First-principles data

When parallel-stacked bilayer MoSi2N4 (AbBcBbA BcCaCcB) (at -4% biaxial strain, sites lettered from the bottom, anions in capitals) is calculated with HSE06-D3(BJ) on r2SCAN+rVV10 geometries (remark: not checked against measurements), the electrostatic potential step (vacuum above minus below) is 78.5 mV.